Formula	Functional	Remark	Result	experiment
monolayer ZrS3 on As(0001)	r2SCAN+rVV10 with HSE06 band edges	this method failed a lab check: a barrier's change between two contacts, against spectra	electron barrier height 0.16 eV; hole barrier height 1.864 eV	-
R3m NiS(11-20) on I4/mmm Rb2CaH4(001)	r2SCAN+rVV10 with HSE06 band edges	this method failed a lab check: a barrier's change between two metals on one substrate	electron barrier height 3.33 eV; hole barrier height 1.09 eV	-
hexagonal Ti2AlC(0001)/tetragonal Zn3P2(101) interface	r2SCAN+rVV10 with HSE06 band edges	this method failed a lab check: a barrier's change between two metals on one substrate	electron barrier height 0.51 eV; hole barrier height 0.66 eV	-
interface between Cd(0001) and rutile-type TiO2(101)	r2SCAN+rVV10 with HSE06 band edges	-	electron barrier height 0.37 eV	-
Fm-3m Th(111) on P-3m1 La2O2S(0001)	r2SCAN+rVV10 with HSE06 band edges	this method failed a lab check: a barrier's change between two metals on one substrate	electron barrier height 0.52 eV; hole barrier height 3.56 eV	-
Ti2Ga on BeTe(001)	r2SCAN with HSE06 band edges	this method failed its lab check	electron barrier height 1.91 eV; hole barrier height 0.50 eV	-
hexagonal YSi2(11-20)/orthorhombic YF3(101) interface	r2SCAN+rVV10 with HSE06 band edges	this method failed a lab check: a barrier's change between two metals on one substrate	electron barrier height 2.55 eV; hole barrier height 7.76 eV	-
NiAl/β-Ga2O3(100)	r2SCAN with HSE06 band edges	this method failed its lab check	electron barrier height 0.54 eV; hole barrier height 3.64 eV	-
rhombohedral As(0001)/rhombohedral MgAl2Se4(0001) interface	r2SCAN+rVV10 with HSE06 band edges	this method failed a lab check: a barrier's change between two metals on one substrate	electron barrier height 1.06 eV; hole barrier height 0.89 eV	-
cubic Mo3Ge(110)/cubic InP(110) interface	r2SCAN+rVV10 with HSE06 band edges	this method failed a lab check: a barrier's change between two metals on one substrate	electron barrier height 0.44 eV; hole barrier height 0.94 eV	-
hexagonal Ti5Si3(10-10)/tetragonal Zr3GeO8(001) interface	r2SCAN+rVV10 with HSE06 band edges	this method failed a lab check: a barrier's change between two metals on one substrate	electron barrier height 1.20 eV; hole barrier height 4.51 eV	-
P-62m Pd2Ge(10-11) on Fm-3m NaI(110)	r2SCAN+rVV10 with HSE06 band edges	this method failed a lab check: a barrier's change between two metals on one substrate	electron barrier height 2.00 eV; hole barrier height 2.47 eV	-
Rh(001) on ZrO2(001) (tetragonal zirconia structure)	r2SCAN+rVV10 with HSE06 band edges	-	electron barrier height 1.83 eV	-
tetragonal MoSi2(001)/cubic Rb2PbCl6(100) interface	r2SCAN+rVV10 with HSE06 band edges	this method failed a lab check: a barrier's change between two metals on one substrate	electron barrier height 0.37 eV; hole barrier height 1.90 eV	-
ZrMo2/6H-SiC(0001)	r2SCAN with HSE06 band edges	this method failed its lab check	electron barrier height 0.79 eV; hole barrier height 2.12 eV	-
Ta5Si3/Si(001), with interfacial Te	r2SCAN with HSE06 band edges	this method failed its lab check	electron barrier height 0.38 eV; hole barrier height 0.74 eV	-
interface between Pd(001) and Y2SiO5(−111)	r2SCAN+rVV10 with HSE06 band edges	-	electron barrier height 3.39 eV	-
Cu(111) on Bi2O3(−101) (bismite structure)	r2SCAN+rVV10 with HSE06 band edges	-	electron barrier height 1.55 eV	-
Y2In/AlGaAs2(110)	r2SCAN with HSE06 band edges	this method failed its lab check	electron barrier height 0.55 eV; hole barrier height 1.19 eV	-
interface between NiAl(110) and diamond-type C(110)	r2SCAN+rVV10 with HSE06 band edges	-	electron barrier height 4.03 eV	-
Fm-3m Au(111) on I41/amd TiO2(101)	r2SCAN+rVV10 with HSE06 band edges	this method failed a lab check: a barrier's change between two metals on one substrate	electron barrier height 0.29 eV; hole barrier height 3.30 eV	Au on TiO2: Schottky barrier for electrons = 0.95 eV (298 K, 35 nm sputtered Au, in air, barrier raised by adsorbed oxygen, current-voltage)
monolayer MoTe2 on Ru(11-20)	r2SCAN+rVV10 with HSE06 band edges	this method failed a lab check: a barrier's change between two contacts, against spectra	electron barrier height 0.719 eV; hole barrier height 0.657 eV	-
PdGa on O-terminated diamond(001)	r2SCAN with HSE06 band edges	this method failed its lab check	electron barrier height 3.77 eV; hole barrier height 1.53 eV	-
interface between Cu(001) and B2O3(01−11)	r2SCAN+rVV10 with HSE06 band edges	-	electron barrier height 2.86 eV	-